Computed values

[transition-state theory on r²SCAN+rVV10] clean Ru(10-10) surface, reaction Ru(EtCp)2 → C14H17Ru* + H* (by C-H scission; Ru(EtCp)2 = bis(ethylcyclopentadienyl)ruthenium) at a full inhibitor layer of (dimethylamino)trimethylsilane (bound by SiMe3(NMe2) → SiC5H14N* + ½ H2; 2.2 per nm²), less one molecule per cell,, surface cell area 0.92 nm², p = 10 Pa (remark: not checked against measurements; r2SCAN+rVV10's magnetism here may be an artefact; with estimated vibrations): log10 of the reverse rate constant in s⁻¹ (250 °C) = 2.4, log10 of the reaction probability per collision (250 °C) = 0.0
[r²SCAN+rVV10] amorphous HfO2 surface bearing 6.7 OH groups per nm², reaction Hf(NO3)4 → Hf(NO3)3* + NO3* at a full inhibitor layer of aniline (bound by aniline + OH* → C6H6N* + H2O; 4.2 per nm²), 1.19 nm² surface unit cell (remark: not checked against measurements; one patch of a glass that a learned potential made; other bonds change too): reaction energy (from the separated reactants to the adsorbed products) = 1.15 eV
[transition-state theory on r²SCAN+rVV10] Si0.5Ge0.5(100)-2×1 surface with one hydrogen atom bonded to each end of every dimer, reaction MoCl5 → MoCl5* (in which the surface's Si-Ge bond parts), surface cell area 1.22 nm², p = 10 Pa (remark: this method missed its lab check on sticking probabilities; a structure isn't fully relaxed; one random arrangement of the alloy; other bonds change too; the product can fall back, so it assumes a further step that takes 1 s; with estimated vibrations): log10 of the net rate per site in s⁻¹, ignoring competing reactions (150 °C) = -7.5, log10 of the net rate per site in s⁻¹, ignoring competing reactions (250 °C) = -8.6, log10 of the net rate per site in s⁻¹, ignoring competing reactions (350 °C) = -9.3, log10 of the net rate per site in s⁻¹, ignoring competing reactions (450 °C) = -9.9
[r²SCAN+rVV10] methyl-terminated amorphous SiO2 with residual OH (2.8 Si-CH3 and 1.4 OH per nm²), a model of SiOCH, reaction O-H* + NiCp2 → O-Ni(C5H5)* + CpH (NiCp2 = bis(cyclopentadienyl)nickel) at a full inhibitor layer of (dimethylamino)trimethylsilane (bound by SiMe3(NMe2) + H* → SiC3H9* + C2H7N; 0.7 per nm²), 1.45 nm² surface unit cell (remark: one patch of a glass that a learned potential made; the slab may have a lower form): Bader charge of the reacting O atom at the transition state = -1.44 e, Bader charge of the reacting H atom at the transition state = 0.45 e, Bader charge of the reacting Ni atom at the transition state = 0.84 e, Bader charge of the reacting C atom at the transition state = -0.18 e